First-principles data

corundum (aluminium oxide), Zr–C defect pair ($\mathrm{Zr_{Al}}$–$\mathrm{C_{Al}}$), charge -1, spin 1/2, about C1 symmetry, nucleus: O with 3 Al at 1.76 to 1.84 Å, 2.49 Å from the atom with the most spin; r2SCAN on HSE06 geometries (remark: this charge is never the stable one; in a test radical the isotropic part was over 25% off the all-electron value); isotropic hyperfine interaction with the oxygen-17 nucleus: -43.5 MHz; anisotropic ¹⁷O hyperfine coupling constant b (A∥ = a + 2b): -7.67 MHz
Ge vacancy defect near the (001) Ge/HfO$_2$ interface, 7.5 Å inside the Ge from Ge/HfO$_2$ interface 1 (top (001) face of Ge), site with 4 bonds to Ge; HISS (remark: one site in one model; a nearby site is lower; a lower state of another sort isn't counted; not converged with the cell's size; the same calculation in HSE06 missed its lab check); thermodynamic charge-state transition energy (0/-1) from the top of the germanium valence band: 0.38 eV
amorphous mixed oxide of indium, gallium and zinc in the atomic proportions 2:1:2, Ga atom (neighbours O at 1.83, 1.87 and 1.88 Å; H at 1.61 Å; nearest metal In at 3.01 Å; 1.61 Å from the defect) at an O vacancy holding one H (charge 0; as H on metal; the missing O was bonded to 2 Ga and 1 Zn; nearest metals Ga at 1.7 Å, Zn at 1.9 Å, Ga at 2.3 Å, Zn at 3.0 Å and In at 3.4 Å); HSE06 on r2SCAN geometries (remark: not checked against measurements; a learned potential made the glass; it may ionize in a larger cell; this method's Ga and In couplings were 30 to 70% too small in two measured radicals; the isotropic part lacks core polarization; this form is never the stable one in HSE06); isotropic component of the ⁶⁹Ga hyperfine coupling tensor: -28.7 MHz; ⁶⁹Ga hyperfine tensor principal component with the smallest absolute value: -15.3 MHz; intermediate-magnitude ⁶⁹Ga A-tensor principal component: -33.8 MHz; ⁶⁹Ga HFC tensor principal value of greatest magnitude: -37.1 MHz
rutile TiO2 with 2 Ga for Ti and 1 O vacancy in 8 formula units, lowest arrangement found, (101) film clamped to the lattice of MoO2, space group P1, the ideal rutile cell's axes; r2SCAN+rVV10 (remark: not checked against measurements; for one orientation of the dopants; the film keeps a shear from its dopants' order); lattice parameter a: 4.610 Å; unit cell parameter b: 4.849 Å; cell length c: 2.941 Å